Calculated properties

gaseous TaEt5 | PBE0-D3(BJ) | shortest centre–ligand Ta–C bond length 2.169 angstrom | longest Ta–C distance from central atom to ligand 2.182 angstrom | q(Ta) of the central atom, IAO 1.39 e | Bader partial charge on the Ta centre 2.26 e